Calculated properties

| Compound | Space group | System | Functional | Result |
|---|---|---|---|---|
| BiSbSe2I2 | Pmn2_1 | point defect P(Se) (next to 1 Bi and 2 Sb), 1 of 8 replaced | PBE+D3(BJ) | total spin magnetic moment of the cell 0.901 μB; maximum local spin moment 0.114 μB |
| GaAl2As3 | I-4m2 | (100) surface, 4.0 Å film | r2SCAN | ionization potential 5.76 eV |
| BaAlSi | P-6m2 | - | PBE | average volume per atom 27.9 Å³/atom |
| Cd4Ca4AsP3Cl4 | P-6m2 | - | PET-OMat-S+D3(BJ) (machine-learned potential) | highest phonon frequency at q = 0 for the cell used in the calculation 271.9 cm-1; mixing energy relative to CdCaAsCl and CdCaPCl in the P-6m2 structure -0.035 meV per atom |